Ti5Nb5V2 (C2/m, no. 12) was studied in r²SCAN, where its atomic volume equals 17.1 A^3/atom.